{"formula": "Si₂CN₄", "sg": "Aea2, no. 41", "case": "Sc on the C site", "xc": "HSE06", "remark": "this charge state isn't settled", "distance from the Sc atom to its nearest neighbour, N (charge +3) [Å]": 2.06, "displacement of the Sc atom from the lattice site (charge +3) [Å]": 2.64, "distance from the Sc atom to its nearest neighbour, N (charge +2) [Å]": 2.05, "displacement of the Sc atom from the lattice site (charge +2) [Å]": 2.40, "distance from the Sc atom to its nearest neighbour, N (charge +1) [Å]": 1.99, "displacement of the Sc atom from the lattice site (charge +1) [Å]": 2.28}